Al$_{2}$ZnSc in P4/mmm, #123 by PBEsol → volume 16 A^3/atom
AgSb$_{2}$Se$_{3}$Br in P2$_{1}$/m, #11 by r²SCAN+rVV10 → total magnetic moment per atom 0.0 Bohr magnetons per atom
AlBe$_{4}$AsSe$_{4}$ in R3m, #160 by r²SCAN+rVV10 → theoretical electronic band gap 1.7 eV
CaEr2Hg6 in P6/mmm by r²SCAN → formation energy from the elements -0.5 eV/atom
AuSrSeF in Cmme, #67 by r²SCAN+rVV10 → theoretical electronic band gap 1.4 eV
AuCu$_{3}$B$_{4}$Se$_{8}$ in P-4, #81 by r²SCAN+rVV10 → total magnetic moment per atom 0.0 Bohr magnetons per atom
tetradymite-type Sb$_{2}$Te$_{2}$Se in R-3m, #166 by rev-vdW-DF2 → density 6.21 g/cc, decomposition energy (negative if stable) -16 meV atom⁻¹, electronic density of states at the Fermi level N(E$_{F}$) 0.00 per eV per atom
In$_{4}$TiHf$_{2}$ in P4/mbm, #127 by r²SCAN → volume 23 A^3/atom